Simulation summary

Formula & Space group & Theory & Result \\
\hline
Rb6Si2O7 & P21/c & DFT-r2SCAN & electron density of states mass 0.44 m_e; effective density of conduction states at 300 K 7.3e+18 per cm³; distance to the next conduction band 1.40 eV; hole mass 5.2 m_e; hole density of states mass 4.8 m_e; effective density of valence states at 300 K 2.7e+20 per cm³ \\
MgV(CO$_{3}$)$_{2}$ & R$\bar{3}$, No. 148 & r2SCAN+U & electron density of states mass 6.5 m_e; effective density of conduction states at 300 K 4.2e+20 per cm³; distance to the next conduction band of its spin 0.06 eV; hole mass 42 m_e; hole density of states mass 20 m_e; effective density of valence states at 300 K 2.2e+21 per cm³ \\
K$_{2}$MnGeF$_{6}$ & R$\bar{3}$, No. 148 & r2SCAN+U & electron density of states mass 1.4 m_e; effective density of conduction states at 300 K 4e+19 per cm³; distance to the next conduction band of its spin 0.17 eV; hole mass 2.1 m_e; hole density of states mass 4.5 m_e; effective density of valence states at 300 K 2.4e+20 per cm³ \\
CsNaTl$_{2}$Br$_{8}$ & I$\bar{4}$, No. 82 & r2SCAN+rVV10 & electron density of states mass 0.51 m_e; effective density of conduction states at 300 K 9e+18 per cm³; distance to the next conduction band 0.79 eV; hole mass 4.3 m_e; hole density of states mass 6.9 m_e; effective density of valence states at 300 K 4.6e+20 per cm³ \\
NaTlCa$_{2}$O$_{4}$ & Imma, No. 74 & DFT-r2SCAN & electron density of states mass 0.34 m_e; effective density of conduction states at 300 K 5e+18 per cm³; distance to the next conduction band 1.51 eV; hole mass 1.4 m_e; hole density of states mass 2.4 m_e; effective density of valence states at 300 K 9.1e+19 per cm³ \\
CaBi2O4 & C2/m & r2SCAN+rVV10 & electron density of states mass 0.56 m_e; effective density of conduction states at 300 K 1.1e+19 per cm³; distance to the next conduction band 2.23 eV; hole mass 2.8 m_e; hole density of states mass 5.3 m_e; effective density of valence states at 300 K 3.1e+20 per cm³ \\
Ca$_{2}$Bi$_{2}$O$_{5}$ & P2$_{1}$/c, No. 14 & DFT-r2SCAN & electron density of states mass 1.8 m_e; effective density of conduction states at 300 K 6.2e+19 per cm³; distance to the next conduction band 1.00 eV; hole mass 1.0 m_e; hole density of states mass 1.1 m_e; effective density of valence states at 300 K 2.7e+19 per cm³ \\
Ba$_{3}$CaPa$_{2}$N$_{6}$ & C2/m, No. 12 & DFT-r2SCAN & electron density of states mass 0.55 m_e; effective density of conduction states at 300 K 1e+19 per cm³; distance to the next conduction band 0.83 eV; hole mass 1.1 m_e; hole density of states mass 1.9 m_e; effective density of valence states at 300 K 6.8e+19 per cm³ \\
RbScSn2F8 & P-1 & DFT-r2SCAN & electron density of states mass 1.0 m_e; effective density of conduction states at 300 K 2.5e+19 per cm³; distance to the next conduction band 1.05 eV; hole mass 1.4 m_e; hole density of states mass 1.8 m_e; effective density of valence states at 300 K 6e+19 per cm³ \\
FrCm(SeO$_{4}$)$_{2}$ & P$\bar{3}$, No. 147 & DFT-r2SCAN & electron density of states mass 0.61 m_e; effective density of conduction states at 300 K 1.2e+19 per cm³; distance to the next conduction band of its spin 0.41 eV; hole mass 21 m_e; hole density of states mass 16 m_e; effective density of valence states at 300 K 1.6e+21 per cm³ \\
CsAlP2Se2S5 & C2 & r2SCAN+rVV10 & electron density of states mass 2.6 m_e; effective density of conduction states at 300 K 1e+20 per cm³; distance to the next conduction band 0.42 eV; hole mass 0.98 m_e; hole density of states mass 2.0 m_e; effective density of valence states at 300 K 7e+19 per cm³ \\
SrAgTaS$_{4}$ & P2$_{1}$/m, No. 11 & r2SCAN+rVV10 & electron density of states mass 3.0 m_e; effective density of conduction states at 300 K 1.3e+20 per cm³; distance to the next conduction band 0.14 eV; hole mass 1.8 m_e; hole density of states mass 2.3 m_e; effective density of valence states at 300 K 8.8e+19 per cm³ \\
SrAg$_{2}$PdF$_{6}$ & P2$_{1}$/c, No. 14 & DFT-r2SCAN & electron density of states mass 14 m_e; effective density of conduction states at 300 K 1.3e+21 per cm³; distance to the next conduction band 0.00 eV; hole mass 4.6 m_e; hole density of states mass 6.4 m_e; effective density of valence states at 300 K 4.1e+20 per cm³ \\
CuC$_{2}$N$_{8}$·H$_{2}$O & C2/c, No. 15 & DFT-r2SCAN & electron density of states mass 15 m_e; effective density of conduction states at 300 K 1.5e+21 per cm³; distance to the next conduction band of its spin 2.22 eV; hole mass 7.7 m_e; hole density of states mass 8.5 m_e; effective density of valence states at 300 K 6.3e+20 per cm³ \\
Cs$_{2}$KIn$_{3}$F$_{12}$ & R$\bar{3}$m, No. 166 & DFT-r2SCAN & electron density of states mass 0.61 m_e; effective density of conduction states at 300 K 1.2e+19 per cm³; distance to the next conduction band 2.81 eV; hole mass 11 m_e; hole density of states mass 19 m_e; effective density of valence states at 300 K 2.1e+21 per cm³ \\
NaSr$_{2}$AcTe$_{4}$ & P2/m, No. 10 & r2SCAN+rVV10 & electron density of states mass 0.63 m_e; effective density of conduction states at 300 K 1.3e+19 per cm³; distance to the next conduction band 1.75 eV; hole mass 0.96 m_e; hole density of states mass 1.3 m_e; effective density of valence states at 300 K 3.8e+19 per cm³ \\